When the (113) surface of TiSi2 in Fddd (outer planes as cut: Si/Si/Si/Si at depths of 0.0/0.6/0.8/1.4 Å, axes: 4.8 × 8.3 × 8.5 Å) is calculated with RPBE//rev-vdW-DF2 (remark: not checked against measurements), the work function is 4.7 eV. When TiSi2 (Fddd) is measured, the work function is 3.95 eV. When nitrogen impurity at the (10-11)[1-210] symmetric tilt boundary in hexagonal close-packed ruthenium (one segregated atom for every 0.66 nm² of boundary) is calculated with r2SCAN (remark: this method missed its lab check), the segregation energy from an interstitial site in bulk Ru (negative if bound) (most stable site) is -0.69 eV. We ran r2SCAN+rVV10 on a free-standing HfO2 slab (parent phase: monoclinic P21/c, orientation: (011), cation layers: 8) (bare surfaces) (remark: not checked against measurements) and found that its mean bond length in cation layer 1 (counted from the surface, mean of both faces) is 2.062 Å, its mean bond length in cation layer 2 (counted from the surface, mean of both faces) is 2.120 Å, its mean bond length in cation layer 3 (counted from the surface, mean of both faces) is 2.123 Å and its mean bond length in cation layer 4 (counted from the surface, mean of both faces) is 2.127 Å. We ran one-shot HSE06 on r2SCAN+rVV10 orbitals and geometries on a free-standing ZrO2 slab (parent phase: tetragonal P42/nmc, orientation: (110), cation layers: 6) (planes indexed using lattice constants 3.6, 3.6, 5.2 Å, after adsorption of 1 HCl on each face of the 26 Å² cell) (remark: not checked against measurements; the film left that phase as it relaxed, and what it became depends on the search; sensitive to the arrangement of H; the k-mesh can miss a band edge) and found that its ionisation energy (mean of both faces) is 8.57 eV, its electron affinity (mean of both faces) is 3.57 eV and its computed band gap (counting any surface states) is 5.0 eV. We ran r2SCAN with semicore states on an O atom (bonded to 1 In, 1 Ga and 1 Zn at 1.85 to 2.22 Å) in a-InGaZnO4 cooled at a rate of 3 × 10¹² K/s (undefected host, quenched structure no. 5) (remark: such values missed their lab check; a learned potential made the glass) and found that its quadrupole coupling C_Q of ¹⁷O is 3.71 MHz. We ran optB88-vdW//rev-vdW-DF2 on cleavage of fluorine from surface-bound SiFI2, with SiI2 and F both staying adsorbed, on Mo3Si(110) terminated by silicon (remark: the same calculation in rev-vdW-DF2 missed its lab check) and found that its activation barrier from the adsorbed reactant is 1.09 eV. When the ligand transfer F* + Al(C2H5)3 → C2H5* + AlF(C2H5)2, which hands C2H5 to a top Ga atom (originally bonded to 3 F and 2 O) on fluorinated β-Ga2O3(010), with 11.6 F per nm² (1.37 nm² cell) is calculated with r2SCAN+rVV10 (remark: not checked against measurements; a ligand has nearly transferred in the adsorbed state; the surface is metastable, as it has a lower form), the adsorption energy before reaction (negative if bound) is -2.78 eV. When F migration by the interstitial mechanism in Ag in Fm-3m (path: the lowest for long-range travel) is calculated with RPBE (remark: a doubtful electronic state), the migration barrier is 0.21 eV. When polar o-Hf0.5Zr0.5O2 with 3.12% of the cations replaced by Zn and 1.56% of the O sites left vacant as compensation ((001) thin film under 0% biaxial strain, one quasirandom Zr16Hf15ZnO63 supercell) is calculated with r2SCAN+rVV10, the effective coordination number of Zn is 5.0, the mean bond length of Zn is 2.086 Å, the effective coordination number of Hf is 6.7, the mean bond length of Hf is 2.127 Å, the effective coordination number of Zr is 6.7 and the mean bond length of Zr is 2.143 Å. When the pre-reaction complex for the gas-phase abstraction reaction HfI4 + SiH3 → HfI3 + SiH3I (spin-1/2 state) is calculated with ωB97M-V//ωB97X-D3(BJ) (remark: not checked against measurements; strong spin-orbit coupling is left out), the enthalpy at 298 K relative to the separated reactants is -34.2 kJ/mol. We ran PBEsol + dilute-defect thermodynamics on Mo3Al in Pm-3n (0.2 atomic percent excess molybdenum) (remark: the same calculation in r2SCAN missed its lab check on diffusion in compounds) and found that its effective activation energy at 300 °C of diffusion by the Al vacancy, formation plus migration is 6.21 eV, its effective activation energy at 300 °C of diffusion by the Mo vacancy, formation plus migration is 5.14 eV, its effective activation energy at 300 °C of diffusion by the Al antisite-vacancy pair, formation plus migration is 8.89 eV, its effective activation energy at 300 °C of diffusion by the Mo antisite-vacancy pair, formation plus migration is 5.87 eV, its effective activation energy at 300 °C of diffusion by the Al interstitial, formation plus migration is 8.27 eV and its effective activation energy at 300 °C of diffusion by the Mo interstitial, formation plus migration is 7.60 eV. When phenol adsorbed on amorphous SiO2 with 4.1 OH/nm² (A = 1.45 nm², P = 10 Pa) is calculated with transition-state theory on rev-vdW-DF2//r2SCAN+rVV10 (remark: not checked against measurements; one patch of a glass that a learned potential made; the reference surface relaxed to a lower form; the slab has a lower form), the log10 of the equilibrium fractional coverage by the intact molecule, ignoring reactions (250 °C) is -4.5. When SiH3Cl/HfSi(210) (Si termination, lattice parameters b < c < a) is calculated with rev-vdW-DF2, the shortest bond from adsorbate Si to surface Hf is 2.66 Å, the shortest bond from adsorbate Si to surface Si is 2.87 Å, the shortest bond from adsorbate H to surface Hf is 1.96 Å, the shortest bond from adsorbate Cl to surface Hf is 2.78 Å, the longest Si-H bond length within the adsorbate is 1.64 Å and the Si-Cl bond length within the adsorbate is 2.30 Å. When the gas-phase reaction ReCp(C2Me2)(CO)2 → ReCp(CO)2 + butyne (C2Me2: 2-butyne, butyne: 2-butyne) is calculated with a collision-limit estimate on ωB97M-V//PBE0-D3(BJ) (remark: not checked against measurements), the log10 of an upper bound on the high-pressure rate constant in s⁻¹ (200 °C) is -3.7, the log10 of an upper bound on the high-pressure rate constant in s⁻¹ (300 °C) is 0.2 and the log10 of an upper bound on the high-pressure rate constant in s⁻¹ (400 °C) is 3.0. When a pair of neutral H and O atoms in vacuum (head-on approach along the lowest potential curve found, at the stated c.m. energy) is calculated with scalar-relativistic PBE0 (remark: not checked against measurements), the distance of closest approach (at 1000 eV) is 0.0765 Å. We ran RPBE on r2SCAN+rVV10 geometries on one Mo atom on free-standing monolayer 1T-TiS2 with two S vacancies, one in each face and as close as they can be (remark: the same calculation in r2SCAN+rVV10 missed its lab check; the empty opening is metastable) and found that its energy relative to the free atom (at the transition state for passing through) is -2.29 eV and its energy relative to an adatom on the pristine sheet (at the transition state for passing through) is 1.68 eV. We ran harmonic transition-state theory on RPBE//rev-vdW-DF2 on WOBr2* → WOBr* + Br* on W(110) (remark: an earlier saddle may be higher) and found that its log10 of the forward rate constant in s⁻¹ (200 °C) is 13.0, its log10 of the forward rate constant in s⁻¹ (300 °C) is 13.1, its log10 of the forward rate constant in s⁻¹ (400 °C) is 13.1 and its log10 of the backward rate constant in s⁻¹ (300 °C, per site at unit coverages) is 3.0. We ran HSE06 on V_O with added N near the a-Al2O3/a-InGa3Zn2O8 interface (0.4 Å from interface 2 on the amorphous Al2O3 side) (remark: one site in one model; includes a wider rearrangement of the stack; not checked against measurements) and found that its binding energy (positive if bound) relative to a free N atom (charge +1 before and after) is 5.84 eV. We ran PBEsol on Be-doped rock-salt MgO (2 Be replacing Mg in 16 formula units) (one quasi-random cell, (001) film at +1% biaxial strain, space group P1, pseudocubic axes a ≤ b, single domain at 0 K and fixed strain) (remark: not checked against measurements; r2SCAN+rVV10 misses the rise in permittivity seen in real (Be,Mg)O films) and found that its permittivity between fields of ±1 MV/cm (normal to the film) is 9.38, its polarization induced by 1 MV/cm (normal to the film) is 0.74 μC/cm² and its energy density stored at 1 MV/cm (normal to the film) is 0.37 J/cm³. We ran PBEsol on wz-AlN:B,Y with 8.33% B and 8.33% Y as percentages of all cation sites (stress-free, Al40B4Y4N48 SQS supercell, one configuration) and found that its longitudinal sound speed along c at open circuit is 9.79 km/s. We ran r2SCAN+rVV10//rev-vdW-DF2 on dissociation of adsorbed HCl into Cl* and H* on Mo(110) at a Cl precoverage of 8.9 nm⁻² (1.12 nm² of surface per periodic cell) (remark: the same calculation in rev-vdW-DF2 missed its lab check on clean surfaces' barriers; the layer rearranges into a higher form than its reference, and a lower one may exist; the barrier may be too high, as the path starts above the reactants' lowest state) and found that its reverse activation barrier from the separately adsorbed products is 1.60 eV. We ran CCSD(T)//ωB97X-D3(BJ) on the gas-phase dissociative ionization e⁻ + VO(OMe) → V(OMe) + O⁺ + 2 e⁻ (remark: not checked against measurements; a large triples correction) and found that its thermochemical threshold energy at 0 K is 20.22 eV. We ran r2SCAN+rVV10 on a top Hf atom (originally bonded to 6 F) carrying 3 CH3 (the surface has 3 F fewer) on HfF4 (100) (simulation cell with a 1.52 nm² cross-section parallel to the surface) and found that its Bader charge of the Hf atom is 2.58 e, its total Bader charge of the ligands is -1.56 e, its outward displacement of the Hf atom is 0.23 Å, its length of the Hf atom's shortest bond to the surface is 2.09 Å and its number of the Hf atom's remaining bonds to the surface is 4. We ran r2SCAN+rVV10 on Ce-doped t-HfO2 (P42/nmc) at 6.25% of cation sites, with dopants filling successive neighbouring cation planes perpendicular to the polar-phase b axis (relaxed lattice, Hf30Ce2O64 simulation cell) and found that its mean Bader charge of Ce is 2.42 e, its mean Bader charge of Hf is 2.74 e and its mean Bader charge of O is -1.36 e.